First-principles data

crystal, symmetry, system, experimental value, theory, remark, result
CdCa4O5, C2/m, -, -, GGA-PBEsol, doubtful, hole mass (harmonic mean over directions) 1.694 m_e
SrCa3Ge2, Pmc21, -, -, r2SCAN meta-GGA, -, hole mass (harmonic mean over directions) 0.399 m_e
monoclinic TaIrO4, C2/m, -, -, MS0, -, hole mass (harmonic mean over directions) 0.624 m_e
orthorhombic Cu2ZnSiS3Se, Ama2, -, -, GGA-PBEsol, -, hole mass (harmonic mean over directions) 0.413 m_e
Bi2SSeI2, Pm, "sheet, 2 layers", -, r2SCAN+D3(BJ), -, hole mass (harmonic mean over directions) 1.206 m_e
monoclinic ZrTeSe4, C2/m, "2D form, 2 layers", -, rVV10, -, hole mass (harmonic mean over directions) 0.199 m_e
Be3HgSe4, P-43m, -, -, SCAN, -, hole mass (harmonic mean over directions) 0.367 m_e; energy of mixing from HgSe and BeSe in the F-43m structure 85.10 meV/atom
K2AuI5, C2/m, -, -, vdW-DF-cx, doubtful, hole mass (harmonic mean over directions) 0.317 m_e
monoclinic In2Al3PAs4, Cm, -, -, GGA-PBEsol, -, hole mass (harmonic mean over directions) 0.358 m_e; shear modulus (Hill average) 34.92 GPa; Young's modulus (Hill average) 89.38 GPa; Poisson's ratio (Hill average) 0.280; Vickers hardness (empirical estimate) 5.272 GPa
rhombohedral LaLuGa2O6, R32, -, -, r2SCAN meta-GGA, doubtful, hole mass (harmonic mean over directions) 1.744 m_e
CdHg3Se3Te, R3m, -, -, TASK, -, hole mass (harmonic mean over directions) 0.085 m_e
Pb2Si5Ge3O18, Pm, -, -, GGA-PBEsol, doubtful, hole mass (harmonic mean over directions) 2.934 m_e
lonsdaleite (C), P6_3/mmc, -, "C (diamond, Fd-3m): hole mass 1.1 m_e (300 K)", AM05, -, hole mass (harmonic mean over directions) 0.451 m_e
rhombohedral TlIn2WO3F3, R3, -, -, r2SCAN meta-GGA, -, hole mass (harmonic mean over directions) 1.273 m_e; median energy of the optical transitions 5.371 eV
Cu2CrS4, I-42m, -, -, rVV10, doubtful: the gap is so narrow that the bands may be inverted, hole mass (harmonic mean over directions) 0.762 m_e
BaCaZnP2, Cmc21, -, -, r2SCAN meta-GGA, -, hole mass (harmonic mean over directions) 0.359 m_e